DFT results

According to r²SCAN, SrRuO3 (I4/mcm) has a magnetization M of 0.4 Bohr magnetons per atom. As measured, SrRuO3 (orthorhombic perovskite, Pnma) has a saturation moment per atom of 0.28 μB. At the r²SCAN level, CuSnSbO6 (P4_2nm, #102) shows a Pugh's ductility index (B/G) of 2.01, a speed of sound (longitudinal) of 7.07 km/s, a speed of sound (transverse waves) of 3.87 km/s, a mean sound velocity vm of 4.31 km/s, a Debye characteristic temperature of 574 K and a glass limit of κ_lat of 1.6 W/(m K). According to r²SCAN, Ca2NiFeN2 (Pmmm, #47) has a 3d-projected electron count per Ni site in the occupied bands of 8.7, a barycentre of the filled part of the Ni 3d band referenced to the Fermi energy of -2.36 eV, a 3d-projected electron count per Fe site in the occupied bands of 6.6, a barycentre of the filled part of the Fe 3d band referenced to the Fermi energy of -2.49 eV, a 2p-projected electron count per N site in the occupied bands of 4.6 and a barycentre of the filled part of the N 2p band referenced to the Fermi energy of -4.05 eV. According to r²SCAN, CaGeSeO6 (P312, #149) has a splitting of the top two valence bands of 0.02 eV.